compound & symmetry & case & method & remark & result \\
\hline
TaMoB & - & thin (001)-oriented layer, thickness t ≈ 8 Å (ordered-cell indices), W substitution at the outermost Mo sites & HSE06 & - & D(E) averaged from about 0.2 eV below to about 0.2 eV above E$_{F}$ 0.444 states/eV per atom \\
TiW$_{3}$(010) surface & Immm & slab thickness = 8.9 Å & MS-B86bl & - & D(E) averaged from about 0.2 eV below to about 0.2 eV above E$_{F}$ 0.948 states/eV per atom \\
BaPd2Ag4 & I4/mmm & (100) surface, 10.5 Å film & HSE06 & - & D(E) averaged from about 0.2 eV below to about 0.2 eV above E$_{F}$ 0.238 states/eV per atom \\
Nb$_{6}$PtGa(100) surface & I4/mmm & slab thickness = 7.1 Å & PBEsol & - & D(E) averaged from about 0.2 eV below to about 0.2 eV above E$_{F}$ 1.201 states/eV per atom \\
Zr$_{3}$CoBi(010) surface & P2$_{1}$/m & slab thickness = 7.9 Å & AM05 & - & D(E) averaged from about 0.2 eV below to about 0.2 eV above E$_{F}$ 1.020 states/eV per atom \\
Fe$_{7}$Ni$_{3}$(100) surface & C2/m & slab thickness = 6.3 Å & r2SCAN & - & D(E) averaged from about 0.2 eV below to about 0.2 eV above E$_{F}$ 0.965 states/eV per atom; largest atomic spin magnetic moment 3.121 Bohr magnetons \\
ZrCoGe & P4/nmm & - & vdW-DF2 & - & D(E) averaged from about 0.2 eV below to about 0.2 eV above E$_{F}$ 0.953 states/eV per atom; arithmetic mean of the Voigt and Reuss shear moduli 65.16 GPa; isotropic Young's modulus in the Voigt–Reuss–Hill (VRH) scheme 166.1 GPa; elastic tensor component C$_{11}$ 180.3 GPa; elastic tensor component C$_{12}$ 92.33 GPa; elastic tensor component C$_{13}$ 81.49 GPa \\
TiRu$_{2}$Pt$_{2}$Al$_{3}$(110) surface & P4mm & slab thickness = 8.7 Å & PBEsol & - & D(E) averaged from about 0.2 eV below to about 0.2 eV above E$_{F}$ 0.544 states/eV per atom \\
MoCoP & Pnma & (100) surface, 5.7 Å film & PBEsol & - & D(E) averaged from about 0.2 eV below to about 0.2 eV above E$_{F}$ 1.046 states/eV per atom \\
SnBiSe$_{3}$ & P2$_{1}$/m & - & LDA & - & D(E) averaged from about 0.2 eV below to about 0.2 eV above E$_{F}$ 0.388 states/eV per atom \\
Sc$_{3}$TiIr$_{4}$(110) surface & P4/mmm & slab thickness = 6.6 Å & PBEsol & doubtful & D(E) averaged from about 0.2 eV below to about 0.2 eV above E$_{F}$ 0.643 states/eV per atom \\
Sc$_{3}$RhCo$_{2}$(110) surface & P4/mmm & slab thickness = 8.8 Å & PBEsol & - & D(E) averaged from about 0.2 eV below to about 0.2 eV above E$_{F}$ 0.815 states/eV per atom; largest atomic spin magnetic moment 0.000 Bohr magnetons \\